Compound & Functional & Distance to the closest Cu atom at the energetically most favorable site [Å] & Height above the topmost atom of the clean surface at the most stable adsorption site [Å] & net Bader charge at the lowest-energy adsorption site [e] & abs(m$_{s}$) of the adatom from Hirshfeld partitioning, lowest-energy adsorption site [μB] & Energy of the hcp hollow relative to the fcc hollow [eV] \\
\hline
Zn/Cu(111) (single adatom) & r2SCAN+rVV10 & 2.41 & 1.89 & 0.20 & 0.00 & 0.011 \\